First-principles data

CoCl2(10-14) surface with one added formula unit of CoCl2, reaction Co(NH3)2* + 2 Cl* → CoCl2(NH3)2(g) at the added Co atom (originally bonded to 4 Cl), surface area of 1.49 nm² per cell; r2SCAN+rVV10 (remark: not checked against measurements; another spin state is close in energy); ΔE_des of the etch product 1.76 eV
silicon (#227), V on an interstitial site at the Shockley partial with a 90° angle between Burgers vector and dislocation line, Burgers vector 1/6⟨112⟩, line along ⟨110⟩, glide plane (111), core structure: glide set, with the single-period reconstruction, one defect per 15.4 Å of line; HSE06 on r2SCAN geometries (remark: the same calculation in r2SCAN missed its lab check; the clean core has a lower form, which was corrected for); E_b to the dislocation (E_b > 0 attractive), E_F − E_VBM = 0.1 eV 0.22 eV; E_b to the dislocation (E_b > 0 attractive), E_F − E_VBM = 0.98 eV 0.62 eV
Pt(111) with a quarter monolayer of O adsorbed at fcc hollows in a (2×2) pattern, C atom (in C8H10O2Ru; bonded to 3 H and C; one of 2 alike) of the adsorbed product of the step Ru(dmbd)(CO)3 → Ru(dmbd)(CO)2* + CO* (dmbd = 2,3-dimethylbutadiene), 0.94 nm⁻² coverage; PBEsol ΔSCF on r2SCAN+rVV10 geometries (remark: its lab check passed, but had no case like this; the program warned about the relaxation's electronic state; the product may have lower forms); C 1s BE (vs. E_F, one-point calibration to experiment) 284.41 eV
gaseous CoCl2(SMe2), name: dichloro(dimethyl sulfide)cobalt; G0W0@ωB97X-D3(BJ)//ωB97X-D3(BJ) (remark: not checked against measurements); IE of occupied level 1, numbered from the top with degenerate levels merged 9.7 eV; IE of occupied level 2, numbered from the top with degenerate levels merged 9.8 eV; IE of occupied level 3, numbered from the top with degenerate levels merged 10.3 eV; IE of occupied level 4, numbered from the top with degenerate levels merged 10.5 eV; IE of occupied level 5, numbered from the top with degenerate levels merged 10.6 eV; IE of occupied level 6, numbered from the top with degenerate levels merged 10.8 eV
HZO (#7), tantalum-yttrium pair (Ta_{Hf}–Y_{Zr}), polar orthorhombic phase, Hf and Zr in alternate (001) planes, charge -1, spin 1/2, about C1 symmetry, nucleus: Zr with 7 O at 2.05 to 2.25 Å, 3.46 Å from the atom with the most spin; HSE06 hybrid DFT (remark: not checked against measurements; the sign means little, as η is near 1); ⁹¹Zr nuclear quadrupole coupling constant (NQCC) -14.4 MHz; asymmetry parameter η 0.99
niobium disilicide (#180), freestanding nanowire (growth direction [10-10], diameter 0.82 nm), modeled as a periodic Nb10Si20 cell of 30 atoms; PBEsol on rescaled r2SCAN geometries (remark: not checked against measurements); excess energy with respect to bulk at 0 K 0.985 eV atom⁻¹; excess energy per unit nominal surface area at 0 K 2.23 J/m²
IrSi (Pnma), La migration by the vacancy mechanism, on Si's site, paired with a vacancy of Si, axes b < a < c; optB86b-vdW on r2SCAN geometries (remark: the same calculation in r2SCAN missed its lab check; may not be converged with the cell's size; an upper bound); activation energy of diffusion at a fixed vacancy concentration -0.35 eV
PF2 adspecies on the Al termination of NiAl(100); RPBE//rev-vdW-DF2 (remark: the same calculation in rev-vdW-DF2 missed its lab check; an adsorbate has partly split); ΔE_form with HF, PH3 and H2 gases as the energy reference -2.46 eV